First-principles data

C solute at the 52.2° asymmetric (3 4̄ 0)/(2 1̄1 10) boundary, Σ75, in FCC Rh, lowest-energy configuration from the search, coverage 1.85 nm⁻² / GGA-PBEsol (remark: not checked against measurements) / segregation energy from its most stable site in bulk Rh (negative if bound) (mean per solute atom): -0.76 eV